Task: estimate the r2SCAN+SOC result for a neutral V vacancy in TiV2Sb (space group P42/mmc) (32-atom cell).
Answer: N(E) within ~0.4 eV of E_F 1.085 states/eV per atom

Task: estimate the r²SCAN result for the (110) face of tetragonal W-Ir-Pt compound W2IrPt (space group P4/mmm, no. 123) (5.8 Å thick film) (remark: doubtful).
Answer: N(E) within ~0.2 eV of E_F 0.871 states/eV per atom

Q: What does GGA-PBEsol give for a neutral In vacancy defect (site 6 of 8) in rhombohedral ordered InAs0.375Sb0.625 (space group R3m, no. 160) (periodic cell with 48 atoms) (remark: doubtful)?
A: The net μ_spin per cell is 0.399 μB and the largest on-site spin moment is 0.037 μB.

Q: What does GGA-PBEsol give for a neutral Zn vacancy defect in orthorhombic lanthanum zinc oxide La3ZnO (space group Imma, no. 74) (periodic cell with 30 atoms)?
A: The N(E) within ~0.4 eV of E_F is 0.845 states/eV per atom.

Q: What does SevenNet-0 (machine-learned potential) give for RbMgMnCl6 (space group C2) (remark: doubtful)?
A: The lowest zone-center optical phonon frequency (negative if imaginary) is 55.48 cm-1.

Q: What does r2SCAN+SOC give for the (001) face of orthorhombic Ba-Ca-Mg compound Ba3CaMg (space group Cmcm, no. 63) (6.2 Å thick film)?
A: The work function φ is 2.38 eV.

Task: estimate the DFT-LDA result for Cd on the Ge site in chalcopyrite ZnGeP2 (25% Cd substitution).
Answer: calculated widest band gap in the vicinity of the Fermi level 0.526 eV and calculated energy of the lowest unoccupied state relative to the highest occupied state 0.000 eV
As measured, undoped ZnGeP2 (chalcopyrite, I-42d) has a band gap of 2.2 eV (298 K).

Task: estimate the GGA-PBEsol result for a (100) film of V3C (about 8 Å thick).
Answer: calculated E_g 0.00 eV

Q: What does MACE-MPA-0 (machine-learned potential) give for triclinic Ga6As4PSb (space group P1, no. 1)?
A: The longitudinal wave velocity of the polycrystalline aggregate is 3.987 km s⁻¹, the transverse elastic wave velocity in the polycrystal is 2.116 km s⁻¹ and the θ_D from elastic constants is 243.5 K.

Q: What does HSE give for a neutral Pb vacancy in BaPbCl4 (space group P4/mmm) (24-atom cell, from the pure elements) (remark: doubtful: it includes the strain energy of another functional's geometry)?
A: The defect formation enthalpy ΔH_f is 6.60 eV.

Q: What does HSE give for orthorhombic titanium cobalt nickel germanide Ti2Co3NiGe4 (space group C222, no. 21)?
A: The N(E) within ~0.4 eV of E_F is 0.442 states/eV per atom.

Task: estimate the r²SCAN result for As on the Mn site in cubic Mn-Pt compound Mn3Pt (space group Pm-3m, no. 221) (1 out of 24).
Answer: N(E) within ~0.4 eV of E_F 0.879 states/eV per atom, spin polarisation of the electronic states near the Fermi level 2.43 % and largest on-site spin moment 3.513 μB

Q: What does HSE06+D3 give for a sheet of monoclinic ordered MoS1.5Te0.5 (space group C2/m, no. 12) (1L nanosheet) (remark: doubtful)?
A: The E_vac − E_VBM is 5.41 eV.

Q: What does HSE give for Sb on the S site (site 4 of 4) in monoclinic Hg2ZnS2Se (space group Cm, no. 8) (1 out of 12) (remark: doubtful: it includes the strain energy of another functional's geometry)?
A: The ΔE_sub is 2.36 eV.

Task: estimate the GGA-PBEsol result for the (100) face of tetragonal strontium platinum arsenide SrPtAs (space group I41md, no. 109) (12.8 Å thick film).
Answer: work function φ 3.32 eV

Task: estimate the r2SCAN+rVV10 result for orthorhombic ZnSnPAs (space group I212121, no. 24).
Answer: formation energy -0.25 eV atom⁻¹

Task: estimate the GGA-PBEsol result for a neutral Al interstitial in monoclinic ordered In0.5Al0.5Sb (space group Pm, no. 6) (48-atom cell, chemical potentials of the pure elements) (remark: doubtful).
Answer: defect formation enthalpy ΔH_f 1.69 eV

Q: What does DFT-LDA give for a sheet of monoclinic Bi5SbS3Te6 (space group Cm, no. 8) (1L nanosheet)?
A: The cleavage energy is 0.25 J m-2.

Q: What does r²SCAN give for Al on the Ga site in hexagonal molybdenum gallium selenide Mo3GaSe3 (space group P63/m, no. 176) (1 out of 4)?
A: The unit-cell parameter a is 8.764 Å, the c-axis length is 4.498 Å, the average distance from the impurity site to the 12 nearest atoms is 3.407 Å and the ΔV_atom/V_atom is -0.275 %.

Q: What does DFT-LDA give for I on the Se site in a sheet of SbSeCl (1 out of 10) (remark: doubtful: it includes the strain energy of another functional's geometry)?
A: The ΔE_sub is 0.11 eV.

Q: What does SevenNet-0 (machine-learned potential) give for the (11-20) face of hexagonal lithium niobium vanadium selenide Li2NbVSe4 (space group P-6m2, no. 187) (5.1 Å thick film)?
A: The specific surface energy is 0.61 J m-2.

Task: estimate the GGA-PBEsol result for Hf on the Cu site in orthorhombic barium copper oxide Ba2CuO3 (space group Immm, no. 71) (1 out of 5) (remark: doubtful: two programs disagree under PBEsol).
Answer: ΔE_sub -4.51 eV

Q: What does GGA-PBEsol give for RhTeS2 (space group R-3m)?
A: The mean atomic volume is 20.6 Å3/atom.

Q: What does GGA-PBEsol give for the (11-20) surface of Sc3HfPd4 (space group R-3m) (9.3 Å film)?
A: The specific surface energy is 1.39 J m-2.

Task: estimate the r²SCAN result for monoclinic Sr2Sc4SO7 (space group C2/m, no. 12).
Answer: formation energy -3.45 eV atom⁻¹

Task: estimate the r2SCAN+rVV10 result for Zn substituting for Sn in L12 Pd3Sn (space group Pm-3m) (1 in 8).
Answer: calculated energy of the lowest unoccupied state relative to the highest occupied state 0.000 eV

Q: What does HSE give for rhombohedral Au-In compound Au5In (space group R32, no. 155) (remark: doubtful)?
A: The N(E) within ~0.4 eV of E_F is 0.249 states/eV per atom.

Q: What does DFT-LDA give for monoclinic ordered Sn2HgS1.5Te1.5 (space group Pm, no. 6)?
A: The calculated E_g is 0.34 eV.

Q: What does r2SCAN50 give for monoclinic ordered Cs0.5Rb0.5HBrCl (space group C2, no. 5)?
A: The calculated E_g is 8.08 eV.

Task: estimate the r²SCAN result for tetragonal Mg-Zr-Cu compound MgZr4Cu (space group P4/mmm, no. 123).
Answer: unit-cell parameter a 3.169 Å, c-axis length 12.71 Å, density 5.889 g/cm^3, average nearest-neighbor distance 2.993 Å and minimum distance between any two atoms 2.836 Å

Q: What does PBEsol+D3(BJ) give for a neutral S vacancy defect (site 8 of 8) in trigonal ordered Cd0.875Hg0.125S (space group P3m1, no. 156) (48-atom cell, chemical potentials of the pure elements) (remark: doubtful: it includes the strain energy of another functional's geometry)?
A: The defect formation enthalpy ΔH_f is 3.43 eV.

Q: What does PET-OMAD-S (machine-learned potential) give for a neutral Se antisite on the Zr site in rhombohedral zirconium titanium indium selenide Zr3TiIn3Se8 (space group R-3m, no. 166) (30-atom cell, chemical potentials of the pure elements)?
A: The defect formation enthalpy ΔH_f is 3.49 eV.